Computed values

Crystal & Case & Theory & Remark & ²H quadrupole coupling constant C_Q [MHz] & Quadrupolar asymmetry parameter η$_Q$ \\
\hline
a-InGaZnO$_4$ (low density, 4.75 g/cc) & H atom (of a hydroxyl; nearest O at 1.034 and 1.46 Å; its O has Ga at 1.81 Å (which has 4 O), Zn at 1.96 Å (4 O)) at interstitial H (charge +1; as a hydroxyl; nearest metals Ga at 2.2 Å, Zn at 2.3 Å, Zn at 2.4 Å, In at 3.1 Å and Ga at 3.1 Å) & LAK on r²SCAN geometries & such values missed their lab check, which had only other elements; a learned potential made the glass; includes a lasting rearrangement of the glass & 0.122 & 0.24 \\